First-principles data

* hexagonal WRuB$_{4}$ [P-6m2]: DFT-PBEsol electronic DOS in a window of about ±0.4 eV centered on the Fermi energy 0.303 states/eV per atom
* A15 Nb$_{3}$Au, scandium replacing gold ($\mathrm{Sc_{Au}}$), sublattice concentration 1/8: DFT-PBEsol electronic DOS in a window of about ±0.4 eV centered on the Fermi energy 1.138 states/eV per atom
* tetragonal Ba$_{3}$Sc$_{2}$O$_{7}$ [I4/mmm], neutral lithium in an interstitial position ($\mathrm{Li_{i}}$), 60 atoms/cell: DFT-r2SCAN (remark: doubtful: a missing or small moment may come from starting with too little spin, or none) electronic DOS in a window of about ±0.4 eV centered on the Fermi energy 0.908 states/eV per atom
* rhombohedral Ti$_{2}$V$_{11}$ [R-3m], neutral missing vanadium atom ($\mathrm{Va_{V}}$) (16-fold site), 52 atoms/cell: DFT-r2SCAN electronic DOS in a window of about ±0.4 eV centered on the Fermi energy 1.290 states/eV per atom
* monoclinic Pt$_{3}$S$_{2}$Se$_{2}$Te$_{2}$ [C2/m], neutral selenium-on-tellurium antisite defect ($\mathrm{Se_{Te}}$), 27 atoms/cell: rVV10 electronic DOS in a window of about ±0.4 eV centered on the Fermi energy 0.288 states/eV per atom
* TiV2 [Fd-3m], neutral Ti vacancy, 24-atom cell: DFT-r2SCAN electronic DOS in a window of about ±0.4 eV centered on the Fermi energy 1.396 states/eV per atom
* trigonal NiCu$_{2}$Zn$_{3}$ [P-3m1]: r²SCAN+SOC electronic DOS in a window of about ±0.4 eV centered on the Fermi energy 0.337 states/eV per atom
* monoclinic Co$_{2}$NiPt$_{3}$Si$_{6}$ [Pm]: BEEF-vdW electronic DOS in a window of about ±0.4 eV centered on the Fermi energy 0.292 states/eV per atom, energy of mixing ΔE$_{mix}$ (reference states: CoNi$_{2}$Si$_{3}$ and CoPt$_{2}$Si$_{3}$, both in space group P21/m) 10.65 meV/atom